DFT results

According to PBEsol, Si with 1 added Pt and 3 added H (charge state +1, configuration 861614) has an energy from the start of -0.89 eV.
According to PBEsol, HfO2: monoclinic HfO2 with 1 N, 1 Si and 1 H added, and 1 O removed, in charge state +2, structure b4ceb3 has an energy from the start of -0.01 eV.